First-principles data

formula & symmetry & case & measured & theory & remark & calculated energy gap [eV] \\
\hline
Al$_{2}$B$_{2}$As$_{3}$Sb & Cm & - & - & HSE06 & doubtful: the step to a band edge, which was taken from another method's bands, may not hold here & 0.0 \\
zinc blende CdS(110) slab & - & 8.4 Å film & bulk CdS (sphalerite, F-43m): band gap 2.4 eV & PBE & - & 1.7 \\